First-principles data

## decomposition of surface-bound CH₃CH(CH₃)OH to surface-bound CH₃CH(CH₃)O and H on Ir(111) with 2.9 coadsorbed CH₂CHCH₂ per nm², 1.03 nm² cell
harmonic transition-state theory on rev-vdW-DF2 results
remark: this method missed its lab check on clean surfaces' barriers; any barrier to entering the layer is left out; may be too fast, as any rise to the separated fragments isn't counted
log10 of the reactive sticking coefficient at 300 °C, neglecting site blocking by the layer: -2.8